Calculated properties

Q: What does DFT-HSE06 give for Cs$_2$Sn$_5$Si$_3$B$_{16}$N$_{16}$F$_{24}$ in P1?
A: The calculated band gap is 5.24 eV.